PtGe3Se2Te2 (C2/m) / MACE-MPA-0 (machine-learned potential) / formation energy per atom -0.11 eV atom⁻¹
cubic BaSrFeBiO6 (F-43m), 4 GPa / PBEsol (remark: not the ground state; doubtful) / N(E) within ~0.2 eV of E_F 0.169 states/eV per atom / near-E_F spin polarization -81.75 %
monoclinic MnZnPI (Cm) / PET-OMat-S (machine-learned potential) (remark: doubtful) / bulk modulus B_0 30 GPa
GaAlNP (P3m1) / r2SCAN (remark: without LO-TO splitting) / ω_max(Γ) 675 cm^-1
cubic Mn2HgCd (Fm-3m), uniaxial [111] strain of +2.4% / PBE / volume per atom 18.1 Å³ per atom
tetragonal TaWCo6 (P4/mmm), ε_biax = +0.8% in the (001) plane / PBEsol / N(E) within ~0.2 eV of E_F 0.964 states/eV per atom / ΔE vs. the undeformed cell 2.003 meV per atom / average in-plane stress (tensile positive) 3.568 GPa
Sr2OSe (R-3m) / PBE / ε(0) 21.4
tetragonal Ag5FCl4 (I4/mmm), keeping the Ag5FBr4 lattice / PBEsol / ⟨d_NN⟩ 2.605 Å / average nearest-neighbor distance at the 5-coordinate Cl site 2.732 Å
orthorhombic ZnGeN2 (Pna21), +3% biaxial strain in the (001) plane / PBEsol / harmonic average of the effective mass of holes over crystal directions 0.379 m0 / ΔE vs. the undeformed cell 22.81 meV per atom / average in-plane stress (tensile positive) 10.60 GPa
HfSnO4 (R-3m), at 7.5 GPa / HSE06@PBE / computed energy gap 4.15 eV
zincblende zinc monoselenide, ε_biax = -0.75% in the (110) plane / GW (G0W0 from PBE) / computed lowest direct bandgap 2.377 eV; vs experimental value: unstrained ZnSe (zincblende, F-43m): band gap = 2.7 eV (298 K)
orthorhombic CuGaO2 (copper(I) gallium oxide) (Cmc2_1), ε_biax = -1.5% in the (001) plane / rev-vdW-DF2 / N(E) within ~0.2 eV of E_F 0.401 states/eV per atom / ΔE vs. the undeformed cell 2.290 meV per atom / average in-plane stress (tensile positive) -1.727 GPa